{"formula": "bare W(110)", "case": "reaction HfCl4 → HfCl3* + Cl* at a full inhibitor layer of methanethiol (bound by MeSH → CH3S* + ½ H2; 8.1 per nm²), 1.48 nm² cell, gas at 10 Pa", "xc": "transition-state theory on rev-vdW-DF2//r²SCAN+rVV10", "remark": "not checked against measurements; a product has no bond to the surface, and might desorb; other bonds change too; the inhibitors move aside, over an unknown barrier; with estimated vibrations", "log10 of the reverse rate constant in s⁻¹ (250 °C)": 11.7}
{"formula": "a-SiO2 slab with 4.1 surface OH per nm²", "case": "reaction O-H* + Ru(acac)3 → O-Ru(acac)2* + Hacac (Ru(acac)3 = tris(acetylacetonato)ruthenium) at a full inhibitor layer of bis(dimethylamino)dimethylsilane (bound by SiMe2(NMe2)2 + H* → SiC4H12N* + C2H7N; 2.1 per nm²), A = 1.45 nm², P = 10 Pa", "xc": "transition-state theory on optB88-vdW//r²SCAN+rVV10", "remark": "not checked against measurements; one patch of a glass that a learned potential made; the slab has a lower form; with estimated vibrations", "log10 of the reverse rate constant in s⁻¹ (250 °C)": 7.0, "log10 of the reaction probability per collision (250 °C)": -27.9}
{"formula": "bare Ru(0001)", "case": "reaction Ru(C6H6)(chd) → C12H13Ru* + H* (by C-H scission; Ru(C6H6)(chd) = (benzene)(1,3-cyclohexadiene)ruthenium) at a full inhibitor layer of acetylacetone (enol) (bound by Hacac → C5H7O2* + ½ H2; 2.5 per nm²), less one molecule per cell,, 1.57 nm² cell, gas at 10 Pa", "xc": "transition-state theory on optB88-vdW//r²SCAN+rVV10", "remark": "not checked against measurements; a spectator ligand has slipped on or left its metal; its electronic state is in doubt; with estimated vibrations", "log10 of the reverse rate constant in s⁻¹ (250 °C)": 7.7}
{"formula": "bare Mo(110) slab", "case": "reaction HfCl4 → HfCl3* + Cl* at a full inhibitor layer of butylphosphonic acid (bound by BuPO3H2 → PC4H10O3* + ½ H2; 5.9 per nm²), A = 1.54 nm², P = 10 Pa", "xc": "transition-state theory on rev-vdW-DF2//r²SCAN+rVV10", "remark": "not checked against measurements; a higher saddle may lie on the way; a product has no bond to the surface, and might desorb; an inhibitor lifts off the surface, over an unknown barrier; from a constrained structure, not a true saddle; includes a rearrangement of the surface; the inhibitors move aside, over an unknown barrier; the top may be a constrained point on the way into the layer; with estimated vibrations", "log10 of the reverse rate constant in s⁻¹ (250 °C)": -0.5}
{"formula": "a-Al2O3 slab with 7.2 surface OH per nm²", "case": "reaction C6H4N3* + H* → benzotriazole at a full inhibitor layer of benzotriazole (bound by benzotriazole + OH* → C6H4N3* + H2O; 3.6 per nm²), 1.11 nm² supercell", "xc": "transition-state theory on optB88-vdW//r²SCAN+rVV10", "remark": "r2SCAN+rVV10 missed its lab check on layers' densities and losses; one patch of a glass that a learned potential made; other bonds change too; the slab has a lower form", "log10 of the reverse rate constant in s⁻¹ (250 °C)": 11.5, "Arrhenius activation energy of desorption of the gaseous product (250 °C) [eV]": 1.64, "log10 of the rate constant of desorption of the gaseous product in s⁻¹ (250 °C)": 1.8}
{"formula": "bare TiN(100)", "case": "reaction Si2Cl6 → SiCl3* + SiCl3*, 1.16 nm² cell, gas at 10 Pa", "xc": "transition-state theory on r²SCAN+rVV10", "remark": "this method missed its lab check on sticking probabilities; with estimated vibrations", "log10 of the reverse rate constant in s⁻¹ (250 °C)": 6.0}
{"formula": "a-Si3N4 slab terminated by NH2 (4.3 nm⁻²) and NH (4.3 nm⁻²)", "case": "reaction APTES → SiC9H23NO3* (in which the surface's N-Si bond parts; APTES = (3-aminopropyl)triethoxysilane), A = 1.16 nm², P = 10 Pa", "xc": "transition-state theory on optB88-vdW//r²SCAN+rVV10", "remark": "r2SCAN+rVV10 missed its lab check on sticking probabilities; its edge-sharing tetrahedra may be unusually reactive; one patch of a glass that a learned potential made; other bonds change too; the slab has a lower form; with estimated vibrations", "log10 of the reverse rate constant in s⁻¹ (250 °C)": -3.7}
{"formula": "amorphous HfO2 with 6.7 OH per nm²", "case": "reaction O-H* + HfCp(NMe2)3 → O-Hf(C5H5)(NMe2)2* + HNMe2 (HfCp(NMe2)3 = (cyclopentadienyl)tris(dimethylamido)hafnium) at a full inhibitor layer of aniline (bound by aniline + OH* → C6H6N* + H2O; 4.2 per nm²), 1.19 nm² cell, gas at 10 Pa", "xc": "transition-state theory on HSE06-D3(BJ)//r²SCAN+rVV10", "remark": "not checked against measurements; a spectator ligand has slipped on or left its metal; a surface atom is drawn up, over an unknown barrier; an unconfirmed saddle; one patch of a glass that a learned potential made; with estimated vibrations", "log10 of the reverse rate constant in s⁻¹ (250 °C)": 8.2}